Simulation summary

r²SCAN+rVV10 predicts that AgMgF3 (R-3c) has a ρ of 5.38 g cm⁻³, a formation energy ΔE_cp relative to the most competing phases of -12 meV atom⁻¹ and an E_coh of 4.33 eV/atom.

r²SCAN+rVV10 gives In3AlP4 (P-43m) a ρ of 4.27 g cm⁻³, a formation energy ΔE_cp relative to the most competing phases of 9 meV atom⁻¹ and an E_coh of 3.67 eV/atom.

r2SCAN predicts that WMn2Ni9 (P4/mmm) has a ρ of 10.02 g cm⁻³, a formation energy ΔE_cp relative to the most competing phases of 30 meV atom⁻¹, an E_coh of 4.82 eV/atom and a total density of states (TDOS) at E_F of 0.54 per eV per atom.

r2SCAN predicts that Sr7PbTa32O88 (P312) has a ρ of 7.92 g cm⁻³, a formation energy ΔE_cp relative to the most competing phases of -1 meV atom⁻¹ and an E_coh of 7.25 eV/atom.

r2SCAN gives beta-Cu₂BaS₂ a ρ of 5.72 g cm⁻³, a formation energy ΔE_cp relative to the most competing phases of 20 meV atom⁻¹ and an E_coh of 4.25 eV/atom.

r²SCAN+rVV10 predicts that Mg3ZnSe4 (Pmn21) has a ρ of 3.76 g cm⁻³, a formation energy ΔE_cp relative to the most competing phases of 22 meV atom⁻¹ and an E_coh of 3.53 eV/atom.

HSE06 gives GaSrP (Cmcm) a ρ of 4.22 g cm⁻³ and a formation energy ΔE_cp relative to the most competing phases of 58 meV atom⁻¹.

r2SCAN predicts that AlCdSbTe (R3m) has a ρ of 5.04 g cm⁻³, a formation energy ΔE_cp relative to the most competing phases of 18 meV atom⁻¹ and an E_coh of 2.77 eV/atom.